Simulation summary

Task: estimate the DFT (r2SCAN) result for orthorhombic Sr4Zn3In (Pmm2).
Answer: energy of formation -0.27 eV/atom